HSE06 on r2SCAN geometries gives an O atom (bonded to 1 In, 1 Ga and 1 Zn at 1.84 to 2.05 Å) in low-density amorphous InGaZnO₄ (5.24 g/cm³) (no defects, quench #3) (remark: such values missed their lab check; a learned potential made the glass; the sign means little, as η is near 1) a ¹⁷O quadrupole coupling constant (C_Q) of -4.94 MHz.
DFT-r2SCAN gives one additional Mo atom in an amorphous borosilicate network with four B atoms per 15 Si atoms (charge state +2, averaged over the lowest-energy site in each cell) (remark: this method missed its lab check; the glass is a bond-switching model) a d_min(Mo–X), X = any neighbouring atom of 2.17 Å.
ωB97M-V//r2SCAN+rVV10 gives ZrCl₄ adsorbed on α-cristobalite SiO₂(101) with 4.9 Si-CH₃ per nm² (adsorbed as the whole molecule, 0.61 per square nanometre) (remark: not checked against measurements) an adsorption energy (negative if bound) of -0.36 eV.
DFT-PBEsol predicts that Ca₂MgPt₂ [No. 71] (remark: not checked against measurements) has a ballistic-limit conductance per cross-sectional area, current crossing the (001) plane of 0.387 ×10¹⁵ S/m², a ballistic-limit conductance per cross-sectional area, current crossing the (100) plane of 0.530 ×10¹⁵ S/m², a ballistic-limit conductance per cross-sectional area, current crossing the (010) plane of 0.560 ×10¹⁵ S/m², a ballistic-limit conductance per cross-sectional area, current crossing the (110) plane of 0.553 ×10¹⁵ S/m², a ballistic-limit conductance per cross-sectional area, current crossing the (101) plane of 0.529 ×10¹⁵ S/m² and a ballistic-limit conductance per cross-sectional area, current crossing the (011) plane of 0.534 ×10¹⁵ S/m².
r2SCAN+rVV10 gives an unsupported 8-cation-layer (100) slab cleaved from ferroelectric o-HfO₂ (Pca21) (uncapped clean surfaces, c-axis polar) (remark: not checked against measurements; the k-mesh can miss a band edge) an electron affinity E_vac − EC (bulk EC, avg. of both faces) of 3.05 eV.
r2SCAN-D4/SMD//B3LYP-D4 gives the aqueous reaction of water with the SiCN model cluster Si(OH)₃-NHSi(CH₃)₃ that breaks the Si–N bond (3 additional explicit water molecules, pure water, associative pathway, not the lowest one found) (remark: this method missed its lab check; ωB97M-V's Si-N barriers are far below those from measured etch rates) a largest free energy barrier at 25 °C measured from the reactants or any preceding minimum of 70.4 kJ/mol.
DFT-r2SCAN gives titanium disilicide (TiSi₂) [No. 70] (C54 structure, axes b < a < c, in biaxial tension in (010), equal strains in the plane, free along its normal) (remark: past the first instability in r2SCAN) a change in volume when biaxially strained by 10% of 17.6 %, a change in volume when biaxially strained by 12% of 21.4 %, a change in volume when biaxially strained by 14% of 25.5 %, a change in volume when biaxially strained by 16% of 29.6 %, a change in volume when biaxially strained by 18% of 33.8 % and a change in volume when biaxially strained by 20% of 38.0 %.
DD-PBE0 on HSE06 geometries predicts that fluorine at the oxygen position (F_{O}) in alpha-alumina (charge 0, spin 1/2, about C2 symmetry, nucleus: F with 2 Al at 1.78 Å, part of the defect, 2.5 Å from the atom with the most spin) (remark: this charge is never the stable one) has a ¹⁹F isotropic hfc constant of 2144 MHz, a ¹⁹F axial hyperfine parameter (A∥ − a_iso)/2 of 133 MHz and a site spin magnetisation (Voronoi-cell integration) of 0.171 electrons.
PBEsol (partly with r2SCAN force constants) + T-matrix and Boltzmann transport predicts that zinc at the silicon position (Zn_{Si}) in 4H-silicon carbide (4H polytype, Si(h) site, q = -2, no phonon-carrier scattering, directionally averaged) (remark: the same calculation in r2SCAN missed its lab check on dopants that give free carriers; the defect's scattering is probably a little low; from a small supercell, whose images affect the defect strongly) has a defect concentration giving ΔκL/κL,0 = −10% at room temperature of 2.5e+18 cm⁻³ and a defect concentration giving ΔκL/κL,0 = −50% at room temperature of 7.1e+19 cm⁻³.
HSE06 (relaxed in HSE06) gives an O vacancy holding two H in amorphous In-Zn oxide (In:Zn = 1:2) (remark: a learned potential made the glass; not checked against measurements) a standard deviation over sites of the lowest single-hop migration barrier for H moving between metal atoms, charge state 0 of 0.32 eV.
DFT-r2SCAN predicts that (111) cleavage through a layer of substitutional S on Al sites in aluminum (Al) [No. 225] (sulfur sheet concentration 3.63/nm², equivalent to 1 in every 4 primitive planar cells, neutral supercell, to be split at an interlayer distance of 2.30 Å, S in the still intact crystal) has a Bader charge on S of -1.83 e, a shortest S-Al interatomic distance of 2.294 Å and a length increase ΔL perpendicular to the sheet of 0.24 Å.
DFT-r2SCAN predicts that arsenic on the gallium site (As_{Ga}) in zinc-blende gallium arsenide [No. 216] (μ_tot(q = +1) = 1 μB, μ_tot(q = 0) = 0 μB) (remark: this level is far from its measurements) has an offset ΔQ of the potential energy curve minima for charge states +1 and 0 of 1.53 amu^½ Å and a largest single-atom relaxation between charge states +1 and 0 of 0.06 Å.
unimolecular rate theory on PBE0-D3(BJ) predicts that gaseous MoI4 (10 Pa in 100 Pa N₂) (remark: the same calculation in ωB97M-V missed its lab check on main-group rates) has a log₁₀ k_uni,tot (s⁻¹), upper bound for one-step decomposition at T = 100 °C of -14.6, a log₁₀ k_uni,tot (s⁻¹), upper bound for one-step decomposition at T = 200 °C of -8.7, a log₁₀ k_uni,tot (s⁻¹), upper bound for one-step decomposition at T = 300 °C of -5.0, a log₁₀ k_uni,tot (s⁻¹), upper bound for one-step decomposition at T = 400 °C of -2.5 and a T at which k_uni,max = 0.01 s⁻¹ (upper bound, all one-step unimolecular decomposition channels) of 425 °C.
scalar-relativistic r2SCAN gives a two-atom system of uncharged B and Rb in free space (lowest state found, V(r)/(Z_1Z_2e²/4πε_0r)) (remark: not checked against measurements) a screening function χ at an internuclear separation of 1.5 Å of 0.00334, a screening function χ at an internuclear separation of 1.6 Å of 0.00243, a screening function χ at an internuclear separation of 1.8 Å of 0.00112, a screening function χ at an internuclear separation of 2 Å of 0.000229, a screening function χ at an internuclear separation of 2.2 Å of -0.000381 and a screening function χ at an internuclear separation of 2.4 Å of -0.000766.
r2SCAN+rVV10 gives one Ne atom in Si₂₈B₂₄N₅₄C₈H₁₀ model of amorphous SiBCN with 8 at.% hydrogen (most favorable site in one cell, center to nearest glass atom 3 Å before insertion, shortest contact after insertion 3.00 Å for Ne–H) (remark: not checked against measurements; the glass is a bond-switching model) a dissolution energy (referenced to the free gas, negative if favorable) of -0.18 eV and a zero-point correction to the dissolution energy of 0.01 eV.
scalar-relativistic PBE0 predicts that an isolated pair of neutral Sc and Fe atoms (lowest electronic state found, classical scattering by the repulsive part of the potential, by centre-of-mass energy) (remark: not checked against measurements) has a diffusion cross-section Q⁽¹⁾ at E = 100 eV of 2.83 Å², a diffusion cross-section Q⁽¹⁾ at E = 300 eV of 1.77 Å², a diffusion cross-section Q⁽¹⁾ at E = 1000 eV of 0.984 Å² and a diffusion cross-section Q⁽¹⁾ at E = 3000 eV of 0.486 Å².
LC-ωPBE-D3(BJ)/SMD//B3LYP-D4 predicts that the aqueous cleavage of the Ge-O bond of Ge(OH)3-OSiH3 (a cluster model of SiGe's oxide) by water (helped by NH3) (3 extra explicit H2O, [etchant] = 1 M, associative pathway) (remark: this method missed its lab check; the change with temperature is unreliable) has a log10 of the reaction rate per bond in 1/s from the Eyring equation at 80 °C with 1 M etchant of 4.7.
rev-vdW-DF2//r2SCAN+rVV10 gives the reaction 1/2 N2(g) → N(surface) on N adsorbed on clean Mo(110), coverage 7.2 nm⁻² (0.84 nm² supercell) (remark: r2SCAN+rVV10 missed its lab check) an avg. reaction energy, zero to current coverage of -1.77 eV and an average reaction energy from 4.8 per nm² to this coverage of -1.56 eV.
harmonic transition-state theory on optB88-vdW//rev-vdW-DF2 predicts that the elementary step CH₂NC* → CHNC* + H* on the Si-terminated (011) surface of IrSi (axes b < a < c) (remark: the same calculation in rev-vdW-DF2 missed its lab check on barriers) has a log10 of the forward rate constant in s⁻¹ at 200 °C of 2.2, a log10 of the forward rate constant in s⁻¹ at 300 °C of 4.1, a log10 of the forward rate constant in s⁻¹ at 400 °C of 5.4 and a log10 of the site-normalized backward rate constant in s⁻¹ at unit coverages, 300 °C of 8.7.
DFT-HSE06 gives cerium at the aluminum position (Ce_{Al}) in wurtzite aluminum nitride a distance between Ce and its nearest neighbor N in the +1 charge state of 2.14 Å, an off-center distance of the Ce dopant, charge state +1 of 0.06 Å, a distance between Ce and its nearest neighbor N in the 0 charge state of 2.24 Å and an off-center distance of the Ce dopant, charge state 0 of 0.01 Å.
RPBE//rev-vdW-DF2 gives the CHCCHCC* fragmentation step giving CHCC* + CHC* on an IrAl(110) slab with an Al/Ir mixed termination a forward activation barrier from the adsorbed reactant of 2.31 eV.
DFT-r2SCAN predicts that fluorine at the phosphorus position (F_{P}) in zinc-blende aluminum phosphide [No. 216] has an unpaired electron count at charge +2 of 0.0, an unpaired electron count at charge +1 of 1, an unpaired electron count at charge 0 of 0.0 and a m_loc(F), q = +1, PAW-sphere projection of 0.02 Bohr magnetons.
r2SCAN+rVV10 predicts that the reaction Si-O + HF → Si-F + H-O of one molecule with one Si-O bond in borosilicate glass with an atomic ratio B:Si = 4:15 (modeled as Si₃₀B₈O₇₂) (one site chosen for a low-lying TS, d(Si–O) = 1.63 Å, ∠Si–O–Si = 133°, 4 O on the attacked Si, 2 Si on the leaving O) (remark: not checked against measurements; the glass is a bond-switching model) has a reactant complex energy with respect to the isolated molecule and the empty glass of -0.56 eV.
HSE06 on r2SCAN geometries predicts that an O atom (neighbours Ga at 1.79 Å (which has 4 O), Zn at 1.87 Å (5 O), In at 2.12 Å (4 O); 3.97 Å from the defect) at an O vacancy holding one H (charge -1; as H on metal; the missing O was bonded to 1 In and 3 Ga; nearest metals Ga at 1.8 Å, Ga at 2.2 Å, In at 2.2 Å, Ga at 2.4 Å and Ga at 3.0 Å) in amorphous In-Ga-Zn oxide (In:Ga:Zn = 1:3:2) (remark: such values missed their lab check; a learned potential made the glass; metals trap two of the electrons, and in HSE06 such forms are almost never as stable as charge +1; includes a lasting rearrangement of the glass) has a ¹⁷O quadrupole coupling constant (C_Q) of 4.47 MHz and an EFG asymmetry parameter η of 0.28.
optB88-vdW//r2SCAN+rVV10 predicts that methoxo(methyl)bis(methylcyclopentadienyl)hafnium adsorbed on Si(100)-(2×1):H with one H per dimer atom (surface cell area 1.18 nm²) (remark: not checked against measurements) has an adsorption energy of the intact molecule, negative when bound of -0.91 eV.
optB88-vdW//PBE0-D3(BJ) gives the gas-phase reaction Al(C2H5)I2 → AlHI2 + C2H4 (remark: the same calculation in ωB97M-V missed its lab check on main-group barriers) an activation enthalpy of an individual reaction step at 298 K of 129.8 kJ/mol.
r2SCAN+rVV10 predicts that polar orthorhombic (Pca21) ZrO2 with La on 3.12% of the cation sites, Gd on 3.12% of the cation sites and compensating vacancies on 1.56% of the O sites (stress-free, one quasi-random Zr30LaGdO63 cell, single domain, axis 1 the long one and 3 along the polarization as counted from fluorite) (remark: not checked against measurements) has a d33 piezoelectric coefficient of -3.2 pm/V, a d31 piezoelectric coefficient of -1.7 pm/V, a d32 piezoelectric coefficient of -4.1 pm/V, a d15 piezoelectric coefficient of -2.8 pm/V, a d24 piezoelectric coefficient of 8.2 pm/V and a clamped-film piezoelectric coefficient d33,f along c of -5.07 pm/V.
ωB97M-V/C-PCM//B3LYP-D4 predicts that the aqueous reaction between the HF₂⁻ anion and Si(OH)F₂-H that breaks the Si–H bond (3 extra explicit H2O, [etchant] = 1 M, associative pathway) (remark: this method missed its lab check; in ωB97M-V/SMD it lies below a neighboring minimum, so is no barrier from that side) has a G_rel of the 1st TS (forming Si–F bond, 25 °C, zero at separated reactants) of 15.3 kJ/mol.
LC-ωPBE-D3(BJ)/SMD//B3LYP-D4 predicts that Si–N bond cleavage by H₃PO₄ at Si(OH)₂-NH in the Si(OH)₂NH(SiH₂NH) ring (silicon nitride cluster model) in aqueous solution (3 extra explicit H2O, [etchant] = 1 M, associative pathway) (remark: this method missed its lab check; no saddle was found, so a constrained structure stands in for it) has a G(TS1) − ΣG(isolated reactants) at 25 °C (Si–O bond formation and 3 H transfers) of 8.8 kJ/mol.
transition-state theory on r2SCAN+rVV10 predicts that the reaction H2 → H* + H* on Ru(0001) slab carrying a complete H adlayer in the fcc hollows (1.01 nm² surface unit cell, gas-phase pressure of 10 Pa) (remark: this method missed its lab check on barriers) has a kB T² d ln k/dT for the reaction from the adsorbed state at 250 °C of 0.65 eV, a log10 of the frequency factor for reaction of the adsorbed molecule in s⁻¹ at 250 °C of 9.1, a log10 of the first-order rate constant for reaction of the adsorbed species, in s⁻¹, at 250 °C of 2.8 and a log10 of the reactive sticking coefficient at 250 °C of -9.0.
HSE06 on r2SCAN geometries predicts that an O atom (bonded to 1 In, 2 Ga and 1 Zn; 3.15 Å from the defect) at interstitial H (charge -1; as H on metal; nearest metals Zn at 1.7 Å, Zn at 1.7 Å, Ga at 2.5 Å, Zn at 3.0 Å and Ga at 3.2 Å) in amorphous In-Ga-Zn-O (In:Ga:Zn = 1:1:2) (remark: such values missed their lab check; a learned potential made the glass; usually not the lowest form at this charge) has a ¹⁷O quadrupole coupling constant (C_Q) of -2.72 MHz.
RPBE//r2SCAN+rVV10 gives the reaction N-SiH2(NEt2)* + NH3 → N-SiH2(NH2)* + HNEt2 (co-reactant's ligand exchange; following N-H* + SiH2(NEt2)2 → N-SiH2(NEt2)* + HNEt2; the grafted Si is bonded to one NH of the surface) on β-Si₃N₄(0001) surface with 6.0 NH₂/nm² and 6.0 NH/nm² (1.50 nm² supercell) (remark: not checked against measurements) an E_ads before reaction (negative = bound) of 0.14 eV, an energy change on going from the separated reactants to the separated products of -0.36 eV, a reaction energy from separated reactants to adsorbed products, before desorption of -0.18 eV and a desorption energy of the gas-phase product of -0.18 eV.